cubic Ru2CoSn (#216), at the lattice parameters of Fe2CoSn
functional: MS1
net magnetic moment: 0.72 μB per atom

ScIrFeB2 (I-4m2)
functional: r²SCAN+rVV10
net magnetic moment: 0.46 μB per atom

FeCo4Pt (P6/mmm), +4.5% shear strain between [0001] and [11-20]
functional: DFT (PBEsol)
net magnetic moment: 1.62 μB per atom

Co3Pt3Cu (Cm)
functional: DFT (r2SCAN)
net magnetic moment: 0.97 μB per atom

monoclinic Mg2V3O8 (#12), (001) in-plane biaxial strain of +3%, no out-of-plane cell relaxation
functional: DFT (r2SCAN)
net magnetic moment: 0.08 μB per atom

tetragonal MnNi2Ga3 (#123)
functional: hybrid DFT (HSE06)
remark: not the ground state
net magnetic moment: 0.00 μB per atom

FeRu4In5 (P4/mmm)
functional: hybrid DFT (HSE06)
net magnetic moment: 0.32 μB per atom

FeNiF6 (R-3), at 2 GPa
functional: hybrid DFT (HSE06)
net magnetic moment: 0.75 μB per atom